Within DFT-PBEsol, Si substituting for Al in Fe5Al3 [Im-3m] (1 in 12) is found to have a density of states within about 0.4 eV of the Fermi level of 0.979 states/eV per atom, a spin polarisation near the Fermi level of -24.25 %, a net spin moment of the cell of 16.02 μB and a largest spin moment on one atom of 2.173 μB. Within DFT-PBEsol, a Cr substitutional on Mn in TiW2Mn intermetallic [#216] (on 1 of 8 sublattice sites) is found to have a density of states within about 0.4 eV of the Fermi level of 0.675 states/eV per atom. Within hybrid DFT (HSE06), a neutral Zn vacancy defect (next to 2 Ni and 9 Zn) in NiZn6 intermetallic [#63] (28 atoms/cell) is found to have a density of states within about 0.4 eV of the Fermi level of 0.242 states/eV per atom. Pd7Au intermetallic [#225] was studied in r2SCAN+rVV10, where its density of states within about 0.4 eV of the Fermi level equals 1.465 states/eV per atom. Within r2SCAN+rVV10+SOC, Ti2NAs [#194] is found to have a density of states within about 0.4 eV of the Fermi level of 0.351 states/eV per atom. An O substitutional on N in magnesium tantalum nitride (MgTaN2) [#141] (on 1 of 16 sublattice sites) was studied in DFT (LDA), where its density of states within about 0.4 eV of the Fermi level equals 0.185 states/eV per atom. Within optB88-vdW, cesium sodium vanadium iodide (Cs2NaVI6) [#164] is found to have a density of states within about 0.4 eV of the Fermi level of 0.423 states/eV per atom, a spin polarisation near the Fermi level of 95.63 % and a largest spin moment on one atom of 1.949 μB. Within DFT (r2SCAN), a Cu substitutional on Co in magnesium thallium cobalt fluoride (MgTl2CoF6) [#225] (on 1 of 4 sublattice sites) is found to have a density of states within about 0.4 eV of the Fermi level of 0.269 states/eV per atom, a spin polarisation near the Fermi level of -100 %, a net spin moment of the cell of 10 μB and a largest spin moment on one atom of 2.777 μB.